{"formula": "LaAg4Al2", "sg": "I4/mmm, tetragonal", "xc": "HSE06", "calculated Eg [eV]": 0.00}